With r²SCAN+rVV10, we obtain for the band of the rock of CH2 bonded to C and Mo (mixed with the rock of CH3 bonded to C; one mode per cell) at the reacting site after the step O-MoCl4* + BEt3 → O-MoEtCl3* + BEt2Cl (earlier: MoCl5 binds at O-H and loses Cl as HCl) on α-cristobalite SiO2(101) with 4.9 single silanols per nm² (1.6 nm² cell) (remark: not checked against measurements; the product may have lower forms) a surface-normal component of the infrared intensity per cell of 0.0 km/mol.